MgAg2SiS4 (P-42m) | PET-OMat-S (machine-learned potential) | elastic constant C44 23.24 GPa | Poisson's ratio (Hill average) 0.351 | longitudinal speed of sound in a polycrystal 4.720 km/s | transverse speed of sound in a polycrystal 2.263 km/s | elastic Debye temperature 270.0 K
Hg2SnSiP4 (I-4) | PET-OMat-S (machine-learned potential) | elastic constant C44 43.77 GPa | Poisson's ratio (Hill average) 0.284 | longitudinal speed of sound in a polycrystal 4.226 km/s | transverse speed of sound in a polycrystal 2.322 km/s | elastic Debye temperature 267.2 K
Zn4AgAu3 (R-3m) | PET-OMat-S (machine-learned potential) | elastic constant C44 15.93 GPa | Poisson's ratio (Hill average) 0.416 | longitudinal speed of sound in a polycrystal 3.204 km/s | transverse speed of sound in a polycrystal 1.213 km/s | elastic Debye temperature 162.1 K
RbBrF2 (P6_3/mmc) | HISS | elastic constant C44 -0.28 GPa